[r2SCAN molecular dynamics] Si(100)-(2×1):H with one H per dimer Si atom, one impact of a neutral 15 eV Ar atom, incident along the surface normal, on a trajectory passing 1.92 Å from the Si atom 1.2 Å below the top and 0.14 Å from the Si atom 2.5 Å below the top, substrate at 0 K (remark: not checked against measurements; one trajectory, not a mean): KE of reflected Ar = 0.70 eV, energy ratio E1/E0 of the scattered Ar projectile = 4.7 %, angle of reflection θr of Ar relative to the normal = 14 °, scattering angle of reflected Ar relative to the incident direction = 166 °
[r2SCAN molecular dynamics] clean Ru(0001), one impact of a neutral 50 eV Ar atom, θ = 0°, trajectory passing 1.49 Å from one outermost Ru and 1.54 Å from a second outermost Ru, substrate at 0 K (remark: one trajectory, not a mean): KE of reflected Ar = 4.80 eV, energy ratio E1/E0 of the scattered Ar projectile = 9.6 %, angle of reflection θr of Ar relative to the normal = 4 °, scattering angle of reflected Ar relative to the incident direction = 176 °
[r2SCAN molecular dynamics] alpha-cristobalite SiO2 (101) (fluorine coverage: 4.9 atoms/nm²), one impact of a neutral 25 eV Ar atom, 0° incidence (along the normal), aimed 0.1 Å from the top Si atom, passing an F 1.3 Å above the top at 0.72 Å and an Si 0.1 Å below the top at 0.10 Å, slab temperature 0 K (remark: not checked against measurements; one trajectory, not a mean): KE of reflected Ar = 1.83 eV, energy ratio E1/E0 of the scattered Ar projectile = 7.3 %, angle of reflection θr of Ar relative to the normal = 58 °, scattering angle of reflected Ar relative to the incident direction = 122 °
[r2SCAN molecular dynamics] clean (100) surface of germanium with buckled dimers in a p(2×2) arrangement, one impact of a neutral 15 eV Ar atom, along the surface normal, aimed 0.1 Å off the midpoint of the widest opening between the top atoms, line of flight 1.88 Å from Ge 1.6 Å down and 0.26 Å from Ge 3.0 Å down from the top, substrate at 0 K (remark: not checked against measurements; one trajectory, not a mean): KE of reflected Ar = 3.08 eV, energy ratio E1/E0 of the scattered Ar projectile = 20.5 %, angle of reflection θr of Ar relative to the normal = 33 °, scattering angle of reflected Ar relative to the incident direction = 147 °